DFT results

When neutral Ge_i in orthorhombic magnesium germanium nitride (32 atoms per supercell, pure elements as reference) is calculated with r²SCAN+D3(BJ)-ATM (remark: doubtful: it includes the strain energy of another functional's geometry), the formation enthalpy is 7.30 eV.